Computed values

H-passivated Si(100)-2×1 surface made up of H–Si–Si–H dimers, band of the C-C stretch of CH3 bonded to C (mixed with the skeletal bend at C bonded to three C and Hf; 2 modes per cell) at the reacting site after the step Si-H* + Hf(MeCp)2Me(OMe) → Si-Hf(MeCp)2(OMe)* + CH4, cell covering 1.2 square nanometres
functional: GGA-PBEsol
remark: the product may have lower forms
mean length of the stretching bonds: 1.491 Å

bare Mo(110), band of the C-H stretch of CH bonded to two C and Mo (the higher in wavenumber of 2 such; 2 modes per cell) at the reacting site after the step aniline → NHPh* + H* (aniline dissociates at a bond to H), 1.1 nm² cell
functional: r2SCAN+rVV10
remark: the product may have lower forms
mean length of the stretching bonds: 1.085 Å
Cartesian force constant between the bond's two atoms (along the bond): 32.4 eV/Å²

bare Ru(0001), band of the C-H stretch of CH3 bonded to N (the highest in wavenumber of 4 such; 2 modes per cell) at the reacting site after the step Ti(NMe2)4 → Ti(NMe2)3* + NMe2*, 1.0 nm² cell
functional: GGA-PBEsol
remark: the product may have lower forms
mean length of the stretching bonds: 1.101 Å

OH-terminated amorphous SiO₂ (4.1 OH nm⁻²), band of the Hf-O stretch of OH bonded to Hf (mixed with the motion of the slab's own bonds; the lower in wavenumber of 2 such; one mode per cell) at the reacting site after the step O-H* + O-Hf(OH)3* → (O)2Hf(OH)2* + H2O (earlier: HfCl4 binds at O-H and loses Cl as HCl, then H2O replaces the grafted group's Cl with OH, releasing HCl (three times)), cell covering 1.5 square nanometres
functional: GGA-PBEsol
remark: one small patch, and a learned potential made the glass; the product may have lower forms
mean length of the stretching bonds: 1.985 Å

β-Si₃N₄(0001) with surface densities of 6.0 nm⁻² for NH₂ and 6.0 nm⁻² for NH, band of the symmetric C-H stretch of CH2 bonded to C and Ru (2 modes per cell) at the reacting site after the step Ru(dmbd)(CO)3 → Ru(dmbd)(CO)2* + CO (dmbd = 2,3-dimethylbutadiene), cell covering 1.5 square nanometres
functional: r2SCAN+rVV10
remark: the product may have lower forms
mean length of the stretching bonds: 1.087 Å
Cartesian force constant between the bond's two atoms (along the bond): 31.6 eV/Å²

saturated AlN(10-10) with one Al–OH bond per topmost Al and one N–H bond per topmost N, band of the O-H stretch of hydrogen-bonded OH bonded to Al (one mode per cell) at the reacting site after the step O-H* + SiMe3(NMe2) → O-SiMe3* + HNMe2, cell covering 0.9 square nanometres
functional: r2SCAN+rVV10
remark: the product may have lower forms
mean length of the stretching bonds: 0.968 Å
Cartesian force constant between the bond's two atoms (along the bond): 46.9 eV/Å²
hydrogen-bond length from H to O: 2.10 Å

bare monoclinic WO3(001), band of the Mo-O stretch of O bonded to Mo (one mode per cell) at the reacting site after the step MoO2Cl2 → MoO2Cl* + Cl*, 1.1 nm² cell
functional: r2SCAN+rVV10
remark: the product may have lower forms
mean length of the stretching bonds: 1.671 Å
Cartesian force constant between the bond's two atoms (along the bond): 52.3 eV/Å²

clean Ir(111), band of the antisymmetric C-H stretch of CH3 bonded to Si (6 modes per cell) at the reacting site before the step Cl* + SiMe3* → SiMe3Cl (earlier: SiMe3Cl dissociates at its bond to Cl), cell covering 1.0 square nanometres
functional: r2SCAN+rVV10
mean length of the stretching bonds: 1.097 Å
Cartesian force constant between the bond's two atoms (along the bond): 29.4 eV/Å²